First-principles data

Within r2SCAN, H_i in a melt-quenched a-InGaZnO4 model, dT/dt = -3 K/ps during the quench (sample #6, 168 atoms) (remark: a learned potential made the glass; not checked against measurements; the RPA puts such levels lower in energy; the trap may ionise in a larger cell) is found to have a (+1/-1) charge transition level below the conduction band minimum, between the most stable site of each charge state of -0.90 eV.